Crystal  Symmetry  System  Theory  ΔEf [eV]
3R-MoSeS  R3m  v_Mo⁰, Mo-rich chemical potentials  r2SCAN+rVV10  6.61
Nb₅Cu₄Si₄  I4/m  v_Si⁰, Si-rich chemical potentials  DFT-r2SCAN  3.61
Ba₂Zn₂As₂O  P6₃/mmc  v_As⁰, As-rich chemical potentials  DFT-r2SCAN  3.55
BaAg₂Te₂  Pnma  v_Te⁰, Te-rich chemical potential, lattice site 4c, frac. coords. [0.31, 0.25, 0.52]  r2SCAN+rVV10  2.00